Ti2NiIr2AuAl2 in P-4m2, #115 by DFT-r2SCAN → unscreened plasma energy of free electrons 1.66 eV, least unscreened plasma energy over polarisations 1.56 eV, lowest plasmon 16.57 eV, sunlight absorbed by an opaque piece 45 %, daylight through a 10 nm film 20 %, width of hyperbolic range 0.00 eV
HfBi4 in P4/mcc, #124 by r2SCAN+rVV10 → unscreened plasma energy of free electrons 3.96 eV, least unscreened plasma energy over polarisations 3.47 eV, lowest plasmon 15.62 eV, plasmonic quality −ε1/ε2 at 633 nm 0.17, sunlight absorbed by an opaque piece 38 %, daylight through a 10 nm film 20 %
TiTa2Ir3 in Cmmm, #65 by DFT-r2SCAN → unscreened plasma energy of free electrons 5.71 eV, least unscreened plasma energy over polarisations 4.55 eV, lowest plasmon 14.27 eV, sunlight absorbed by an opaque piece 42 %, daylight through a 10 nm film 18 %, width of hyperbolic range 0.00 eV
Ti2NiN in Cmcm, #63 by DFT-r2SCAN → unscreened plasma energy of free electrons 3.57 eV, least unscreened plasma energy over polarisations 3.24 eV, lowest plasmon 13.48 eV, sunlight absorbed by an opaque piece 43 %, daylight through a 10 nm film 19 %, width of hyperbolic range 0.00 eV
La4GeTe3 in Cmmm by r2SCAN+rVV10 → unscreened plasma energy of free electrons 3.18 eV, lowest plasmon 1.16 eV, width of clear window above plasmon 0.00 eV, sunlight absorbed by an opaque piece 64 %, daylight through a 10 nm film 54 %, width of hyperbolic range 0.00 eV
CuTa2Te4 in Pm, #6 by DFT-r2SCAN → unscreened plasma energy of free electrons 2.26 eV, least unscreened plasma energy over polarisations 1.54 eV, lowest plasmon 18.31 eV, sunlight absorbed by an opaque piece 61 %, daylight through a 10 nm film 44 %, width of hyperbolic range 0.00 eV
V2GaC in R3m by DFT-r2SCAN → unscreened plasma energy of free electrons 4.05 eV, least unscreened plasma energy over polarisations 2.12 eV, lowest plasmon 18.08 eV, sunlight absorbed by an opaque piece 47 %, daylight through a 10 nm film 24 %, width of hyperbolic range 0.00 eV
La3Ag3Zn8 in Immm by DFT-r2SCAN → unscreened plasma energy of free electrons 3.44 eV, least unscreened plasma energy over polarisations 2.55 eV, lowest plasmon 3.55 eV, width of clear window above plasmon 0.00 eV, plasmonic quality −ε1/ε2 at 633 nm 0.49, sunlight absorbed by an opaque piece 33 %
LaAu2Zn6 in P4/mmm, #123 by DFT-r2SCAN → unscreened plasma energy of free electrons 6.45 eV, least unscreened plasma energy over polarisations 4.52 eV, lowest plasmon 11.63 eV, plasmonic quality −ε1/ε2 at 633 nm 0.15, sunlight absorbed by an opaque piece 29 %, daylight through a 10 nm film 14 %
Nb2WMo2 in Cmcm, #63 by DFT-r2SCAN → unscreened plasma energy of free electrons 7.14 eV, least unscreened plasma energy over polarisations 5.99 eV, lowest plasmon 10.79 eV, plasmonic quality −ε1/ε2 at 633 nm 0.17, sunlight absorbed by an opaque piece 33 %, daylight through a 10 nm film 17 %
YbIrGe in Pnma, #62 by DFT-r2SCAN → unscreened plasma energy of free electrons 1.87 eV, least unscreened plasma energy over polarisations 1.33 eV, sunlight absorbed by an opaque piece 49 %, daylight through a 10 nm film 32 %, mean interband ε2 from 800 to 2500 nm 31
BaSrZn3 in Cmcm, #63 by r2SCAN+rVV10 → unscreened plasma energy of free electrons 3.61 eV, least unscreened plasma energy over polarisations 2.49 eV, lowest plasmon 9.64 eV, plasmonic quality −ε1/ε2 at 633 nm 1.3, sunlight absorbed by an opaque piece 32 %, daylight through a 10 nm film 47 %
strontium subnitride in P-3m1, #164 by r2SCAN+rVV10 → unscreened plasma energy of free electrons 2.66 eV, least unscreened plasma energy over polarisations 1.03 eV, lowest plasmon 1.30 eV, interband onset 1.57 eV, width of clear window above plasmon 0.27 eV, sunlight absorbed by an opaque piece 69 %
CeCoAl in C2/m, #12 by DFT-r2SCAN → unscreened plasma energy of free electrons 1.89 eV, least unscreened plasma energy over polarisations 1.71 eV, lowest plasmon 15.82 eV, sunlight absorbed by an opaque piece 48 %, daylight through a 10 nm film 22 %, width of hyperbolic range 0.00 eV
tetragonal antiperovskite Cr3AsN by DFT-r2SCAN → unscreened plasma energy of free electrons 3.83 eV, least unscreened plasma energy over polarisations 3.64 eV, sunlight absorbed by an opaque piece 47 %, daylight through a 10 nm film 25 %, mean interband ε2 from 800 to 2500 nm 26
silver(II,III) oxide in P2_1/c, #14 by DFT-r2SCAN → unscreened plasma energy of free electrons 1.82 eV, least unscreened plasma energy over polarisations 1.57 eV, sunlight absorbed by an opaque piece 63 %, daylight through a 10 nm film 32 %, width of hyperbolic range 0.00 eV, mean interband ε2 from 800 to 2500 nm 5.8
Pd7GeP2 in I4/mmm, #139 by DFT-r2SCAN → unscreened plasma energy of free electrons 3.90 eV, least unscreened plasma energy over polarisations 2.72 eV, lowest plasmon 16.97 eV, plasmonic quality −ε1/ε2 at 633 nm 0.29, sunlight absorbed by an opaque piece 40 %, daylight through a 10 nm film 25 %
Pd5Cu2Au5 in C2/m, #12 by DFT-r2SCAN → unscreened plasma energy of free electrons 5.74 eV, least unscreened plasma energy over polarisations 5.25 eV, plasmonic quality −ε1/ε2 at 633 nm 0.47, sunlight absorbed by an opaque piece 34 %, daylight through a 10 nm film 29 %, width of hyperbolic range 0.00 eV
YRh4In6 in I-42m, #121 by DFT-r2SCAN → unscreened plasma energy of free electrons 2.67 eV, least unscreened plasma energy over polarisations 2.23 eV, lowest plasmon 11.54 eV, plasmonic quality −ε1/ε2 at 633 nm 0.28, sunlight absorbed by an opaque piece 41 %, daylight through a 10 nm film 31 %
TaNb2C2 in Immm by DFT-r2SCAN → unscreened plasma energy of free electrons 4.56 eV, least unscreened plasma energy over polarisations 3.18 eV, lowest plasmon 23.02 eV, sunlight absorbed by an opaque piece 45 %, daylight through a 10 nm film 22 %, width of hyperbolic range 0.00 eV
TiTaGaC in P6_3mc, #186 by DFT-r2SCAN → unscreened plasma energy of free electrons 3.69 eV, lowest plasmon 19.40 eV, sunlight absorbed by an opaque piece 48 %, daylight through a 10 nm film 26 %, width of hyperbolic range 0.00 eV, mean interband ε2 from 800 to 2500 nm 27
Ba2Ga3Al4Sn in P-4m2, #115 by DFT-r2SCAN → unscreened plasma energy of free electrons 4.54 eV, least unscreened plasma energy over polarisations 1.71 eV, lowest plasmon 11.95 eV, sunlight absorbed by an opaque piece 39 %, daylight through a 10 nm film 15 %, width of hyperbolic range 0.19 eV
Pd7Zn in Fm-3m, #225 by DFT-r2SCAN → unscreened plasma energy of free electrons 6.15 eV, plasmonic quality −ε1/ε2 at 633 nm 0.94, sunlight absorbed by an opaque piece 26 %, daylight through a 10 nm film 27 %, mean interband ε2 from 800 to 2500 nm 42
dhcp yttrium by DFT-r2SCAN → unscreened plasma energy of free electrons 2.40 eV, least unscreened plasma energy over polarisations 1.80 eV, lowest plasmon 12.05 eV, plasmonic quality −ε1/ε2 at 633 nm 0.08, sunlight absorbed by an opaque piece 45 %, daylight through a 10 nm film 30 %
La2NiCu2 in C2/m, #12 by DFT-r2SCAN → unscreened plasma energy of free electrons 2.94 eV, least unscreened plasma energy over polarisations 2.49 eV, lowest plasmon 11.36 eV, plasmonic quality −ε1/ε2 at 633 nm 0.37, sunlight absorbed by an opaque piece 38 %, daylight through a 10 nm film 28 %
Nb5MoSb2 in P-4m2, #115 by DFT-r2SCAN → unscreened plasma energy of free electrons 3.26 eV, least unscreened plasma energy over polarisations 3.13 eV, lowest plasmon 20.41 eV, sunlight absorbed by an opaque piece 39 %, daylight through a 10 nm film 13 %, width of hyperbolic range 0.00 eV
UFeGeN in P4/nmm, #129 by DFT-r2SCAN → unscreened plasma energy of free electrons 2.80 eV, least unscreened plasma energy over polarisations 2.25 eV, lowest plasmon 17.20 eV, sunlight absorbed by an opaque piece 50 %, daylight through a 10 nm film 29 %, width of hyperbolic range 0.00 eV
La2HfPt3Ge4 in P-4m2, #115 by DFT-r2SCAN → unscreened plasma energy of free electrons 3.18 eV, least unscreened plasma energy over polarisations 1.13 eV, lowest plasmon 15.39 eV, sunlight absorbed by an opaque piece 48 %, daylight through a 10 nm film 27 %, width of hyperbolic range 0.00 eV
Ti3Co2Zn3 in P-62m, #189 by DFT-r2SCAN → unscreened plasma energy of free electrons 3.24 eV, least unscreened plasma energy over polarisations 2.86 eV, lowest plasmon 15.01 eV, sunlight absorbed by an opaque piece 41 %, daylight through a 10 nm film 17 %, width of hyperbolic range 0.00 eV
Cu2Au4AlSn in R-3m, #166 by DFT-r2SCAN → unscreened plasma energy of free electrons 7.47 eV, lowest plasmon 12.33 eV, plasmonic quality −ε1/ε2 at 633 nm 0.74, sunlight absorbed by an opaque piece 26 %, daylight through a 10 nm film 23 %, width of hyperbolic range 0.00 eV
Ba2Pd3In in R-3m, #166 by DFT-r2SCAN → unscreened plasma energy of free electrons 3.43 eV, least unscreened plasma energy over polarisations 3.29 eV, lowest plasmon 7.63 eV, sunlight absorbed by an opaque piece 45 %, daylight through a 10 nm film 32 %, width of hyperbolic range 0.00 eV
TiNbAuAl in Pmmm, #47 by DFT-r2SCAN → unscreened plasma energy of free electrons 3.44 eV, least unscreened plasma energy over polarisations 3.18 eV, lowest plasmon 17.48 eV, plasmonic quality −ε1/ε2 at 633 nm 0.09, sunlight absorbed by an opaque piece 41 %, daylight through a 10 nm film 29 %